Calculated properties

When a (110)-oriented surface of ordered CuIn₀.₅Al₀.₅Te₂ (No. 82) (outermost layer Te, subsurface CuAl and, on the other side, outermost layer CuInTe₂, subsurface Te) is calculated with r2SCAN+rVV10, the γ_avg is 0.50 J m-2 and the mean direction-averaged surface stress (tensile positive) is 0.4 N/m.
When a (021)-oriented surface of V₃Ga₂O₈ (No. 64) (outermost layer V, subsurface 2 Ga and, on the other side, outermost layer 2 Ga, subsurface 6 O) is calculated with r²SCAN, the γ_avg is 1.02 J m-2 and the mean direction-averaged surface stress (tensile positive) is -1.7 N/m.
When a (101̄0)-oriented surface of Zn₃Sr₄F₁₄ (No. 189) (outermost layer F, subsurface Sr₂ZnF₄ and, on the other side, outermost layer F, subsurface SrF) is calculated with r²SCAN, the γ_avg is 0.64 J m-2, the occupied surface-state energy relative to the VBM is 0.42 eV and the mean direction-averaged surface stress (tensile positive) is 0.5 N/m.
When the (100) surface of Ga4BiAs3 (Amm2) (ending in Ga2BiAs over Ga2As2 and, on the other side, ending in Ga2As2 over Ga2BiAs) is calculated with r2SCAN+rVV10, the γ_avg is 0.65 J m-2 and the mean direction-averaged surface stress (tensile positive) is 0.7 N/m.
When a (010)-oriented surface of BiPd₃ (No. 51) (outermost layer PdBi, subsurface 2 Pd and, on the other side, outermost layer 2 Pd, subsurface PdBi, pattern: 2 of 2 that end so) is calculated with r²SCAN, the γ_avg is 1.17 J m-2 and the mean direction-averaged surface stress (tensile positive) is 1.8 N/m.
When a (010)-oriented surface of ordered Mg₀.₄Cd₀.₂Zn₀.₄Se (No. 44) (outermost layer CdSe, subsurface ZnSe and, on the other side, outermost layer ZnSe, subsurface MgSe) is calculated with r2SCAN+rVV10, the γ_avg is 0.52 J m-2, the occupied surface-state energy relative to the VBM is 0.18 eV and the mean direction-averaged surface stress (tensile positive) is 0.3 N/m.
When a (110)-oriented surface of Ir₂FeSr₆O₁₂ (No. 12) (outermost layer half a plane of O, subsurface Sr, O and FeO and, on the other side, outermost layer half a plane of O, subsurface Sr, O, IrO, O, Sr, O, Sr, O and IrO) is calculated with r²SCAN, the γ_avg is 1.08 J m-2 and the mean direction-averaged surface stress (tensile positive) is 1.2 N/m.
We ran r2SCAN+rVV10 on a (010)-oriented surface of orthorhombic cesium lead tribromide (outermost layer Br, subsurface Pb and, on the other side, outermost layer CsBr, subsurface Br) and found that its γ_avg is 0.23 J m-2 and its mean direction-averaged surface stress (tensile positive) is 0.0 N/m.